{"formula": "tetragonal nickel tin selenide Ni6SnSe2", "sg": "No. 107", "case": "(100)-oriented surface, film thickness 7.3 Å", "xc": "SOGGA", "density of states within about 0.2 eV of the Fermi level [states/eV per atom]": 0.819}
{"formula": "hexagonal Mg-Pt-Ga compound Mg6PtGa2", "sg": "No. 189", "xc": "LDA", "remark": "doubtful", "density of states within about 0.2 eV of the Fermi level [states/eV per atom]": 0.342}
{"formula": "tetragonal Ti-Ta-Cu compound TiTaCu", "sg": "No. 129", "case": "(100)-oriented surface, film thickness 8.0 Å", "xc": "HSE06", "density of states within about 0.2 eV of the Fermi level [states/eV per atom]": 0.657}
{"formula": "orthorhombic Sr-Au-Ga-Sn compound SrAuGa2Sn", "sg": "No. 44", "case": "(100)-oriented surface, film thickness 8.7 Å", "xc": "mBEEF", "remark": "doubtful", "density of states within about 0.2 eV of the Fermi level [states/eV per atom]": 0.503}
{"formula": "tetragonal lanthanum nickel germanide LaNi4Ge2", "sg": "No. 140", "case": "(101)-oriented surface, film thickness 13.1 Å", "xc": "HSE06", "density of states within about 0.2 eV of the Fermi level [states/eV per atom]": 0.446}
{"formula": "tetragonal Sc-Pd-Al compound Sc5Pd4Al", "sg": "No. 123", "case": "(110)-oriented surface, film thickness 7.0 Å", "xc": "PBEsol", "density of states within about 0.2 eV of the Fermi level [states/eV per atom]": 0.722}
{"formula": "YbHg2", "sg": "P6/mmm", "case": "(10-11) surface, 10.6 Å film", "xc": "r2SCAN", "remark": "doubtful", "density of states within about 0.2 eV of the Fermi level [states/eV per atom]": 1.324}
{"formula": "PtAg", "case": "(10-11) film, about 9 Å thick ({20-21} on the underlying hexagonal axes), with Au for the outermost Ag", "xc": "LDA", "density of states within about 0.2 eV of the Fermi level [states/eV per atom]": 0.858}
{"formula": "tetragonal lanthanum tin selenide LaSnSe", "sg": "No. 129", "case": "(100)-oriented surface, film thickness 8.4 Å", "xc": "LDA", "density of states within about 0.2 eV of the Fermi level [states/eV per atom]": 0.420}
{"formula": "monoclinic Rh-Pt-Al compound RhPt8Al2", "sg": "No. 12", "case": "(001)-oriented surface, film thickness 5.9 Å", "xc": "TM", "density of states within about 0.2 eV of the Fermi level [states/eV per atom]": 0.907}
{"formula": "monoclinic Y6CSe3S2", "sg": "No. 12", "case": "(010)-oriented surface, film thickness 11.6 Å", "xc": "BEEF-vdW", "density of states within about 0.2 eV of the Fermi level [states/eV per atom]": 0.624}
{"formula": "rhombohedral La-In compound La4In3", "sg": "No. 148", "case": "(11-20)-oriented surface, film thickness 14.6 Å", "xc": "PBEsol", "density of states within about 0.2 eV of the Fermi level [states/eV per atom]": 0.948}
{"formula": "orthorhombic Mg-Ir-Al compound Mg2Ir2Al", "sg": "No. 71", "case": "(010)-oriented surface, film thickness 8.3 Å", "xc": "r2SCAN", "density of states within about 0.2 eV of the Fermi level [states/eV per atom]": 0.855}
{"formula": "Zr-Rh-Co-Ga compound Zr3RhCo2Ga3", "case": "slab cut parallel to the (10-10) plane, around 12 Å in thickness, indices relative to the ordered structure's axes", "xc": "optB88-vdW", "density of states within about 0.2 eV of the Fermi level [states/eV per atom]": 0.713}
{"formula": "tetragonal Nb-Mo-Ru compound Nb6MoRu", "sg": "No. 139", "case": "(100)-oriented surface, film thickness 9.1 Å", "xc": "r2SCAN", "density of states within about 0.2 eV of the Fermi level [states/eV per atom]": 0.874}
{"formula": "FeRh4", "sg": "I4/mmm", "xc": "HSE06", "remark": "not the ground state", "density of states within about 0.2 eV of the Fermi level [states/eV per atom]": 0.676, "spin polarisation near the Fermi level [%]": -12.55, "largest spin moment on one atom [μB]": 3.612}
{"formula": "WNi3", "sg": "I4/mmm", "case": "(100) surface, 7.1 Å film", "xc": "mBEEF", "density of states within about 0.2 eV of the Fermi level [states/eV per atom]": 0.675}
{"formula": "tetragonal yttrium tantalum nitride Y4TaN5", "sg": "No. 79", "case": "(110)-oriented surface, film thickness 15.8 Å", "xc": "r2SCAN", "density of states within about 0.2 eV of the Fermi level [states/eV per atom]": 0.359}
{"formula": "monoclinic Zr2VS4Te2", "sg": "No. 8", "xc": "HSE06+D3(BJ)", "density of states within about 0.2 eV of the Fermi level [states/eV per atom]": 0.196, "spin polarisation near the Fermi level [%]": 30.46, "largest spin moment on one atom [μB]": 1.722}
{"formula": "tetragonal CaFe2SiP", "sg": "No. 107", "case": "(100)-oriented surface, film thickness 5.8 Å", "xc": "PBEsol", "density of states within about 0.2 eV of the Fermi level [states/eV per atom]": 0.726, "spin polarisation near the Fermi level [%]": -34.11, "largest spin moment on one atom [μB]": 1.661}
{"formula": "trigonal HfTaCN", "sg": "No. 156", "case": "(11-20)-oriented surface, film thickness 4.6 Å", "xc": "r2SCAN", "density of states within about 0.2 eV of the Fermi level [states/eV per atom]": 0.694}
{"formula": "tetragonal lanthanum zinc oxide La4Zn2O", "sg": "No. 139", "case": "(001)-oriented surface, film thickness 21.8 Å", "xc": "HSE12", "density of states within about 0.2 eV of the Fermi level [states/eV per atom]": 0.432}
{"formula": "Zr3Ni", "sg": "Cmcm", "case": "(110) surface, 12.3 Å film", "xc": "LDA", "density of states within about 0.2 eV of the Fermi level [states/eV per atom]": 1.040}
{"formula": "monoclinic Ag2InSe2S", "sg": "No. 9", "case": "(010)-oriented surface, film thickness 6.2 Å", "xc": "PBEsol", "density of states within about 0.2 eV of the Fermi level [states/eV per atom]": 0.752}
{"formula": "tetragonal yttrium osmium silicide YOs2Si2", "sg": "No. 139", "case": "(100)-oriented surface, film thickness 6.2 Å", "xc": "r2SCAN", "density of states within about 0.2 eV of the Fermi level [states/eV per atom]": 0.706}
{"formula": "tetragonal Ti-Fe compound Ti2Fe", "sg": "No. 139", "case": "(110)-oriented surface, film thickness 6.3 Å", "xc": "HSE12", "density of states within about 0.2 eV of the Fermi level [states/eV per atom]": 0.490}
{"formula": "BaAu2GaAl", "sg": "P4/nmm", "xc": "r2SCAN", "density of states within about 0.2 eV of the Fermi level [states/eV per atom]": 0.550}
{"formula": "orthorhombic Zr-Zn-Al compound Zr2ZnAl", "sg": "No. 38", "case": "(010)-oriented surface, film thickness 10.1 Å", "xc": "HSE12s", "density of states within about 0.2 eV of the Fermi level [states/eV per atom]": 0.851}
{"formula": "orthorhombic La3PSe2", "sg": "No. 71", "case": "(001)-oriented surface, film thickness 19.2 Å", "xc": "r2SCAN", "density of states within about 0.2 eV of the Fermi level [states/eV per atom]": 0.450}
{"formula": "Ca-Zn-In compound CaZnIn4", "case": "slab cut parallel to the (110) plane, ~13 Å thick, indexed on the ordered crystal's axes, outermost Ca replaced by Li", "xc": "HISS", "density of states within about 0.2 eV of the Fermi level [states/eV per atom]": 0.302}
{"formula": "orthorhombic samarium cobalt germanide SmCoGe", "sg": "No. 62", "case": "(100)-oriented surface, film thickness 3.6 Å", "xc": "PBEsol+SOC", "remark": "doubtful", "density of states within about 0.2 eV of the Fermi level [states/eV per atom]": 3.683, "largest spin moment on one atom [μB]": 5.437, "largest orbital moment on one atom, in size [μB]": 1.905}
{"formula": "rhombohedral copper gallium telluride Cu4GaTe5", "sg": "No. 160", "xc": "PBEsol", "density of states within about 0.2 eV of the Fermi level [states/eV per atom]": 0.549, "shear modulus (Hill average) [GPa]": 9.50, "Young's modulus (Hill average) [GPa]": 27.10, "elastic constant C11 [GPa]": 79.91, "elastic constant C12 [GPa]": 57.21, "elastic constant C13 [GPa]": 48.65}